Compound, Space group, Functional, Remark, E_f [eV/atom]
MgScZn4 intermetallic, Pmmm, HSE06, -, -0.24
HfK2TeO6, Fm-3m, LDA, doubtful: it includes the strain energy of another functional's geometry, -2.46
Cd2Be2SeTe3, Fmm2, PBEsol+D3(BJ), doubtful: it includes the strain energy of another functional's geometry, -0.30
KCuCdS2, Cmme, PBEsol, -, -0.68
In2NaI2Cl, C2/c, PET-OMat-S (machine-learned potential), -, -0.99
AuCu2Sn, Amm2, HSE06, -, -0.04
TaZnAl2 intermetallic, I-4m2, LDA+SOC, -, -0.21
Al4InBSb6, P3m1, PBEsol, -, 0.09
Cu2InGaSe4, I-42m, PBEsol, -, -0.43
AlIn3Sb2Te6, C2/m, PBEsol, -, -0.20
Ir3Se8, R-3, HSE06, doubtful: it includes the strain energy of another functional's geometry, -0.40
PdPtGeSi, Pmn2_1, PBEsol, -, -0.61
RbSiH2, C2, optB88-vdW, -, -0.17
Ir4NbV3 intermetallic, I4/mmm, SevenNet-0 (machine-learned potential), -, -0.50
Ag3Fr2I2Br3, C2/m, PET-MAD-S 1.6 (machine-learned potential), -, -1.08
ScTi2B6 (scandium titanium boride), P6/mmm, RPA@r2SCAN, -, -0.99
NbAu2, P6/mmm, HSE06, -, -0.14
Zr3Se2S, R32, PET-OMAD-S (machine-learned potential), -, -1.57
Sn2CdZnP3As, P1, r2SCAN+rVV10, -, -0.21
CaY2F8 (calcium yttrium fluoride), C2/m, HSE06, -, -4.22
MgTiCu4 intermetallic, F-43m, r²SCAN, -, -0.07
PdCd2Ga, Fmmm, LDA, doubtful: it includes the strain energy of another functional's geometry, -0.19
TaSrNO2, I4cm, HSE06, -, -2.46
TaTiW intermetallic, Imma, SCAN, doubtful: it includes the strain energy of another functional's geometry, 0.00